## Ca2Pd6Sb in R-3m, (0001) slab
r²SCAN results
E_surf: 0.98 J m⁻²

## YRu2Si2 in I4/mmm, (001) slab
r²SCAN results
E_vac − E_F: 2.39 eV

## Al2CS in Pna2_1
HSE results
calculated bandgap energy: 3.65 eV

## Ho3Co4Ga4 in I-43m, (411) slab, spin-unpolarized
r²SCAN results
E_surf: 1.71 J m⁻²

## zinc selenide in P6_3mc, (11-20) slab
HSE06, as a correction to r2SCAN+rVV10 results
ionization potential from the HSE06 hybrid functional: 6.29 eV
hybrid-functional (HSE06) electron affinity at the most stable facet: 3.80 eV
expt.: ZnSe (F-43m): ionisation energy 6.7 eV (approximate value); ZnSe (cubic, F-43m): electron affinity 4.09 eV

## Ag2CdSnTe3S in Cm, hydrogen interstitial (H_i)
r2SCAN+rVV10, against HSE06's band edges results
formation energy of interstitial H⁺ with the Fermi level at the valence band maximum: 0.97 eV

## Ti8Sb in R-3
r²SCAN results
net magnetization: 0.74 μB/atom

## Y2AsS in R-3m
r²SCAN results
formation energy: -2.07 eV/atom

## NiSnS in P2_13
r2SCAN+rVV10 results
bulk modulus: 112 GPa

## Bi8MoSb3S16Br4 in P-1
r2SCAN+rVV10 results
formation energy: -0.49 eV/atom

## Pd4Au4In in I4/mmm
r²SCAN results
modulus of rigidity: 37 GPa
Young's modulus of elasticity: 102 GPa

## HfZr5C6 in C2/m
RPBE results
DFT-RPBE adsorption energy E_ads of H: -0.47 eV
adsorption energy of OH calculated with the RPBE functional: 0.025 eV
RPBE adsorption energy difference ΔE_H − ΔE_OH: -0.49 eV

## Mg2ScSbO6 in R3, neutral scandium-site vacancy (V_Sc)
r2SCAN+rVV10 results
ΔM_tot per vacancy: 1 μB

## TiAuGa2 in P4/mmm, (101) surface
r²SCAN results
E_vac − E_F: 4.35 eV

## FeCo6 in R-3
r²SCAN results
modulus of rigidity: 82 GPa
Young's modulus of elasticity: 218 GPa

## Sr2Ga3Ge in Fmmm
r²SCAN results
bulk modulus: 51 GPa

## ErCu3Se3 in P-31m
r²SCAN results
atomic volume: 19.4 Å³ per atom

## CsAg3Te2 in C2/m, tellurium-site vacancy (V_Te)
the study of a defect in HSE06 (with r2SCAN+rVV10's lattice and size correction) results
ΔE between deepest V_anion level and nearest band edge (HSE06): 0.02 eV
donor level below the CBM (HSE06): 1.10 eV

## GaSn2Bi in R3m
r2SCAN+rVV10 results
surface energy for the energetically favored orientation and termination: 0.49 J m⁻²

## CaHf4N6 in Cmcm, (130) slab
r²SCAN results
VBM depth below vacuum: 3.93 eV

## Ruddlesden–Popper Sr3Ti2O7 in I4/mmm, carriers: electrons
HSE06 with spin-orbit coupling where it matters, over all directions results
CBM effective mass: 0.63 m_0

## strontium in Pm-3m, spin-unpolarized
r²SCAN results
formation energy: 0.05 eV/atom

## orthorhombic strontium stannate in Pnma
r2SCAN0 results
formation energy: -2.48 eV/atom

## YScIn in P6_3/mmc
r2SCAN+rVV10 results
formation energy: -0.47 eV/atom